DFT results

Within r²SCAN+rVV10, Hf0.5Zr0.5O2 with the monoclinic P21/c structure, Mn acceptors on 6.25% of the cation sublattice, O-site vacancies (3.12%) providing charge compensation (zero stress, one Hf15Zr15Mn2O62 special quasirandom structure (SQS)) is found to have an effective coordination number of Mn of 5.6, a mean bond length of Mn of 2.161 Å, an effective coordination number of Hf of 6.6, a mean bond length of Hf of 2.122 Å, an effective coordination number of Zr of 6.5 and a mean bond length of Zr of 2.132 Å.